DFT results

We ran LDA (VWN) on HfPtAl in No. 189 (remark: doubtful: the cells may differ in a second way, such as a distortion that only some of them made, so their differences needn't come from the stated change) and found that its D(E) averaged from about 0.4 eV below to about 0.4 eV above EF is 0.368 states/eV per atom.